DFT results

## Cu2O, doped with 10^18.5 cm⁻³ Na, grown at 500 °C with anion share 0.8
VASP (PBEsol) results
log10 of the compensating charge density in e/cm³: 13.07